First-principles data

A surface O atom (bonded to 3 In, and to Hf of the adsorbate; 0.2 Å above the adsorbate-free surface's top heavy atom) beside intact adsorbed HfCl4 on uncovered (111) face of In$_2$O$_3$ in its bixbyite form (0.56 nm⁻² coverage) was studied in r2SCAN+rVV10 (remark: partly dissociated, with a bond stretched by over 18%; at best metastable, as a reacted form is lower), where its shortest bond length O-In equals 2.31 Å, its longest bond length O-In equals 2.36 Å and its bond length O-Hf (to the adsorbate) equals 1.96 Å.